First-principles data

Calculations on O8W3Zn2 (P2_13, cubic) with r2SCAN+U yield an E_form of -1.8 eV/atom.
With r2SCAN+U, we obtain for CrO6SbSi (P-31c, trigonal) an E_form of -2.3 eV/atom.
With r2SCAN+rVV10, we obtain for RhTa13O34 (P-1) an E_form of -3.0 eV/atom.
With r2SCAN, we obtain for NbO4SrTa (Pmc2_1, orthorhombic) an E_form of -2.9 eV/atom.